Within r2SCAN+D3(BJ), a 2D sheet of Mo₅S₆Se₄ (Cm) (2-layer stack) is found to have a VBM depth below vacuum of 5.49 eV.
Within HISS, the (112̄0) surface plane of MgLa₂HfO₆ (R3̄) (d_slab = 8.6 Å) is found to have a VBM depth below vacuum of 7.17 eV.